non-crystalline Ga-Zn oxide of metal composition Ga:Zn = 1:1, Zn atom (bonded to 4 O; 3.28 Å from the defect) at interstitial H (charge -1; as a hydroxyl; nearest metals Zn at 2.2 Å, Zn at 2.4 Å, Ga at 2.5 Å, Ga at 3.0 Å and Ga at 3.0 Å) by r2SCAN (remark: such values missed their lab check; a learned potential made the glass; metals trap two of the electrons; includes a lasting rearrangement of the glass) → zinc-67 quadrupolar coupling C_Q 25.7 MHz, η (EFG) 0.80
non-crystalline Ga-Zn oxide of metal composition Ga:Zn = 1:2, Zn atom (bonded to 4 O; 3.07 Å from the defect) at an O vacancy (charge +2; the missing O was bonded to 1 Ga and 2 Zn; nearest metals Zn at 1.7 Å, Ga at 2.6 Å, Zn at 3.1 Å, Zn at 3.2 Å and Ga at 3.3 Å) by r2SCAN (remark: such values missed their lab check; a learned potential made the glass) → zinc-67 quadrupolar coupling C_Q 17.9 MHz, η (EFG) 0.14
non-crystalline In-Zn oxide of metal composition In:Zn = 1:5, Zn atom (bonded to 4 O; 1.92 Å from the defect) at an O vacancy (charge 0; the missing O was bonded to 2 In and 2 Zn; nearest metals In at 1.7 Å, Zn at 1.9 Å, Zn at 2.1 Å, In at 2.9 Å and Zn at 3.2 Å) by HSE06 on r²SCAN geometries (remark: such values missed their lab check; a learned potential made the glass; it may ionize in a larger cell) → zinc-67 quadrupolar coupling C_Q 21.8 MHz
amorphous In-Ga-Zn-O (In:Ga:Zn = 1:1:4), Zn atom (bonded to 4 O; 3.46 Å from the defect) at an O vacancy holding two H (charge 0; as two H on metals; the missing O was bonded to 1 In, 1 Ga and 2 Zn; nearest metals Ga at 1.8 Å, Zn at 2.1 Å, In at 2.4 Å, Zn at 2.6 Å and Ga at 3.3 Å) by LAK on r²SCAN geometries (remark: such values missed their lab check; a learned potential made the glass) → zinc-67 quadrupolar coupling C_Q -19.9 MHz
amorphous In-Ga-Zn oxide (In:Ga:Zn = 5:1:6), Zn atom (bonded to 5 O; to 4 O without the defect; 3.80 Å from the defect) at an O vacancy with one H 2.5 Å away (charge -1; as H on metal; the missing O was bonded to 2 In and 2 Zn; the metals nearest to the vacant site are In at 1.6 Å, In at 1.9 Å, In at 2.5 Å, Zn at 2.5 Å and Zn at 2.8 Å) by LAK on r²SCAN geometries (remark: such values missed their lab check; a learned potential made the glass; it may ionize in a larger cell; metals trap two of the electrons, and in HSE06 such forms are almost never as stable as charge +1; includes a lasting rearrangement of the glass) → zinc-67 quadrupolar coupling C_Q -22.7 MHz
non-crystalline Ga-Zn oxide of metal composition Ga:Zn = 1:5, Zn atom (bonded to 4 O; 2.48 Å from the defect) at an O vacancy holding two H (charge +2; as one H on metal and a hydroxyl; the missing O was bonded to 1 Ga and 3 Zn; nearest metals Ga at 1.8 Å, Zn at 1.9 Å, Zn at 2.5 Å, Ga at 3.2 Å and Zn at 3.2 Å) by LAK on r²SCAN geometries (remark: such values missed their lab check; a learned potential made the glass) → zinc-67 quadrupolar coupling C_Q -26.6 MHz
amorphous In-Ga-Zn-O (In:Ga:Zn = 2:1:3), Zn atom (bonded to 5 O; 2.62 Å from the defect) at interstitial H (charge +1; as a hydroxyl; nearest metals Ga at 2.4 Å, Zn at 2.6 Å, Zn at 2.7 Å, In at 2.7 Å and Ga at 3.0 Å) by r2SCAN (remark: such values missed their lab check; a learned potential made the glass; the sign means little, as η is near 1) → zinc-67 quadrupolar coupling C_Q 21.8 MHz, η (EFG) 0.96
non-crystalline In-Zn oxide of metal composition In:Zn = 1:3, Zn atom (bonded to 4 O at 1.93 to 2.14 Å), defect-free, quenched sample 7 by LAK on r²SCAN geometries (remark: such values missed their lab check; a learned potential made the glass) → zinc-67 quadrupolar coupling C_Q 20.9 MHz
non-crystalline Ga-Zn oxide of metal composition Ga:Zn = 2:1, Zn atom (bonded to 4 O at 1.89 to 2.12 Å), defect-free, quenched sample 5 by LAK on r²SCAN geometries (remark: such values missed their lab check; a learned potential made the glass) → zinc-67 quadrupolar coupling C_Q 25.0 MHz
amorphous In-Ga-Zn-O (In:Ga:Zn = 2:1:2), Zn atom (bonded to 4 O; 2.82 Å from the defect) at interstitial H (charge -1; as H on metal; nearest metals In at 1.8 Å, Zn at 1.9 Å, Ga at 2.7 Å, Zn at 2.8 Å and In at 3.6 Å) by LAK on r²SCAN geometries (remark: such values missed their lab check; a learned potential made the glass; usually not the lowest form at this charge; includes a lasting rearrangement of the glass; the sign means little, as η is near 1) → zinc-67 quadrupolar coupling C_Q 22.1 MHz
amorphous In-Ga-Zn-O (In:Ga:Zn = 2:1:1), Zn atom (bonded to 4 O at 1.89 to 2.00 Å), defect-free, quenched sample 8 by LAK on r²SCAN geometries (remark: such values missed their lab check; a learned potential made the glass) → zinc-67 quadrupolar coupling C_Q -16.4 MHz
amorphous In-Ga-Zn oxide (In:Ga:Zn = 1:2:1), Zn atom (bonded to 4 O at 1.89 to 2.44 Å), defect-free, quenched sample 6 by r²SCAN with semicore states (remark: such values missed their lab check; a learned potential made the glass) → zinc-67 quadrupolar coupling C_Q 41.7 MHz
non-crystalline In-Zn oxide of metal composition In:Zn = 1:2, Zn atom (bonded to 4 O at 1.99 to 2.04 Å) (the higher in coupling of 2 such), defect-free, quenched sample 5 by r²SCAN with semicore states (remark: such values missed their lab check; a learned potential made the glass) → zinc-67 quadrupolar coupling C_Q 18.1 MHz
amorphous In-Ga-Zn-O (In:Ga:Zn = 1:1:2), Zn atom (neighbours O at 1.89, 1.96, 2.00 and 2.11 Å; nearest metal Zn at 3.19 Å; 2.59 Å from the defect) at interstitial H (charge +1; as a hydroxyl; nearest metals Zn at 2.4 Å, Zn at 2.6 Å, Ga at 2.6 Å, In at 2.8 Å and Ga at 2.8 Å) by HSE06 on r²SCAN geometries (remark: such values missed their lab check; a learned potential made the glass) → zinc-67 quadrupolar coupling C_Q 22.9 MHz, η (EFG) 0.77
InGaZnO$_4$ in a low-density amorphous state at 5.24 g/cm³, Zn atom (bonded to 5 O; to 4 O without the defect; 3.13 Å from the defect) at an O vacancy (charge 0; the missing O was bonded to 2 Ga and 1 Zn; nearest metals Ga at 1.3 Å, Ga at 1.5 Å, Zn at 3.1 Å, Ga at 3.9 Å and In at 3.9 Å) by LAK on r²SCAN geometries (remark: such values missed their lab check; a learned potential made the glass) → zinc-67 quadrupolar coupling C_Q -25.3 MHz
amorphous In-Ga-Zn-O (In:Ga:Zn = 2:3:1), Zn atom (bonded to 3 O at 1.85 to 1.96 Å), defect-free, quenched sample 3 by LAK on r²SCAN geometries (remark: such values missed their lab check; a learned potential made the glass) → zinc-67 quadrupolar coupling C_Q 48.9 MHz
amorphous In-Ga-Zn-O (In:Ga:Zn = 1:3:2), Zn atom (bonded to 4 O; 3.23 Å from the defect) at interstitial H (charge -1; as a hydroxyl; nearest metals Zn at 2.6 Å, Zn at 2.7 Å, Ga at 2.7 Å, In at 2.8 Å and Ga at 2.9 Å) by LAK on r²SCAN geometries (remark: such values missed their lab check; a learned potential made the glass; metals trap two of the electrons, and in HSE06 such forms are almost never as stable as charge +1) → zinc-67 quadrupolar coupling C_Q 13.6 MHz